rev-vdW-DF2 run on Cu(CF3C(O)CC(CF3)O)(cod) adsorbed on Al-terminated θ-CuAl2(001), cod: 1,5-cyclooctadiene (remark: some starts fell apart, so it may be short-lived) finished: Cu-O bond length within the adsorbate = 2.14 Å, longest O-C bond length within the adsorbate = 1.51 Å, longest C-F bond length within the adsorbate = 1.38 Å